Calculated properties

With DFT-r2SCAN, we obtain for Cd3Hg3Se2Te2S2 in Cm, no. 8 an ω_max(Γ) of the simulation cell of 271.5 cm⁻¹ and a mixing enthalpy with respect to Cm Cd3Hg3Se2Te4 and Cm Cd3Hg3Se2S4 of 11.82 meV atom⁻¹.